{"formula": "o-SiP₂", "sg": "Pnma", "case": "free-standing 2D crystal, 2 layers thick", "xc": "EV93", "hole effective mass (harmonic mean over directions) [m_e]": 3.091}
{"formula": "ordered Sc₂Te₂.₅Se₀.₅", "sg": "C2", "xc": "DFT-PBEsol", "remark": "doubtful: the gap is so narrow that the bands may be inverted", "hole effective mass (harmonic mean over directions) [m_e]": 0.129}
{"formula": "Li6TaBiO8", "sg": "Fmm2", "xc": "DFT-PBEsol", "remark": "doubtful", "hole effective mass (harmonic mean over directions) [m_e]": 2.500}
{"formula": "AlGa₃S₄F₄", "sg": "P3m1", "xc": "rVV10", "hole effective mass (harmonic mean over directions) [m_e]": 1.813, "polycrystalline shear modulus in the Voigt-Reuss-Hill approximation [GPa]": 19.38, "E_Hill [GPa]": 49.62, "stiffness matrix element C11 [GPa]": 95.65, "stiffness matrix element C12 [GPa]": 32.94, "stiffness matrix element C13 [GPa]": 18.78}